Calculated properties

Within r²SCAN, interstitial O solute at the asymmetric 52.2° Σ75 (3 -4 0)/(2 -11 10) boundary in fcc Cu (stability rank 31 (of 96 sites, from the most stable down) by ML interatomic potential, 1.04 solute atoms per nm² of area) (remark: not checked against measurements) is found to have a segregation energy from its most stable site in bulk Cu (negative if bound) of -0.81 eV.